ZrYSbO<sub>6</sub> (space group P-31m, trigonal); GGA-PBEsol; energy difference ΔE with respect to the P312 ordered configuration 5.626 meV atom⁻¹
TlMgSbBr6 (space group P-31m); r2SCAN0 (remark: doubtful: it includes the strain energy of another functional's geometry); energy difference ΔE with respect to the P312 ordered configuration 42.29 meV atom⁻¹
FeMnCsCl<sub>6</sub> (space group P-31m, trigonal); WC (remark: doubtful: it includes the strain energy of another functional's geometry); energy difference ΔE with respect to the P312 ordered configuration -8.064 meV atom⁻¹
CsGeBiI<sub>6</sub> (space group P-31c, trigonal); LDA (remark: doubtful: it includes the strain energy of another functional's geometry); energy difference ΔE with respect to the P312 ordered configuration 0.039 meV atom⁻¹
SrCuO6I (space group P-31c); LDA (remark: doubtful: it includes the strain energy of another functional's geometry); energy difference ΔE with respect to the P312 ordered configuration -0.101 meV atom⁻¹
CuPdAu7 (space group P-31c); r²SCAN (remark: doubtful); energy difference ΔE with respect to the P312 ordered configuration 2.482 meV atom⁻¹
PtLaSbO<sub>6</sub> (space group P-31m, trigonal); HSE06; energy difference ΔE with respect to the P312 ordered configuration 53.53 meV atom⁻¹
PtLiRbF<sub>6</sub> (space group P-31c, trigonal); AM05 (remark: doubtful: it includes the strain energy of another functional's geometry); energy difference ΔE with respect to the P312 ordered configuration -0.016 meV atom⁻¹
BaPtTeS6 (space group P-31c); MS2 (remark: doubtful: it includes the strain energy of another functional's geometry); energy difference ΔE with respect to the P312 ordered configuration 0.406 meV atom⁻¹
WTiZrTe<sub>6</sub> (space group P-31m, trigonal); LDA (remark: doubtful: it includes the strain energy of another functional's geometry); energy difference ΔE with respect to the P312 ordered configuration 6.145 meV atom⁻¹
LaSnSbO6 (space group P-31c); HSE06; energy difference ΔE with respect to the P312 ordered configuration -0.344 meV atom⁻¹
CsGeSbI<sub>6</sub> (space group P-31m, trigonal); HSE06; energy difference ΔE with respect to the P312 ordered configuration 59.76 meV atom⁻¹
VPtHfS<sub>6</sub> (space group P-31m, trigonal); PET-OMat-S (machine-learned potential) (remark: doubtful: it includes the strain energy of another functional's geometry); energy difference ΔE with respect to the P312 ordered configuration -25.31 meV atom⁻¹